crystal  symmetry  system  method  remark  result
3C-silicon carbide  F4̄3m, #216  point defect Te(C), dopant-favourable growth limit, (Δμ_Te, Δμ_C) = (-0.21, -0.59) eV with respect to the elements  r2SCAN with HSE06 band edges  not converged with the cell's size; not checked against measurements  formation energy with Fermi level at valence band top (charge +1) 5.26 eV
HfZrO4  P-1  La on Hf's site, an ordered alloy, in the growth that favours it most, with chemical potentials relative to the elements of -8.08 eV for La and -9.21 eV for Hf  r2SCAN with HSE06 band edges + a polaron self-interaction correction  not checked against measurements  formation energy with Fermi level at valence band top (charge 0) 2.99 eV